DFT results

Crystal	Theory	Volume [Å³/atom]
trigonal Sb₄GeTe₇	rev-vdW-DF2	32